DFT results

crystal & space group & system & theory & ionization energy [eV] \\
\hline
Ga$_{2}$AlAsSb$_{2}$ & - & (010)-oriented film, t$_{film}$ ≈ 9 Å, surface ∥ parent {100}_tet & TPSS & 4.68 \\
B$_{2}$NAs & C2/m & (010) slab, film thickness 5.3 Å & LDA & 5.34 \\
tungsten sulfide WS$_{2}$ & - & two-dimensional crystal & HSE06 & 6.13 \\
sinoite (Si$_{2}$N$_{2}$O) & - & (110) slab, film thickness 4.7 Å & GGA-PBE & 7.02 \\
sodium silver bromide NaAg$_{4}$Br$_{5}$ & C2/m & (100) slab, film thickness 6.0 Å & LDA & 6.05 \\
zirconium oxide ZrO$_{2}$ & P4$_{2}$/nmc & (100) slab, film thickness 7.2 Å & HSE06@PBE & 7.04 \\
SnPtS$_{2}$Se$_{2}$ & P2/m & two-dimensional crystal, 1-layer-thick film & HSE06@PBE & 6.56 \\
hafnium selenide HfSe & P$\bar{6}$m2 & (11$\bar{2}$0) slab, film thickness 7.0 Å & r²SCAN & 3.57 \\